Computed values

[r2SCAN+rVV10 shifted to the HSE06 gap] ErK2NdTe4 (P2/m) (remark: 4f levels left out): calculated onset energy in excess of the band gap E_g = 0.79 eV, direct absorption onset at α = 10 μm⁻¹ = 2.83 eV, α at 589 nm (direct transitions only) = 0.16 per μm, theoretical maximum power conversion efficiency of a 0.5 μm thick solar cell from direct absorption = 10.5 %
[r²SCAN] Ga3Sn (Cmcm): resistivity–mean free path product along the worst axis = 8.52 ×10⁻¹⁶ Ω m²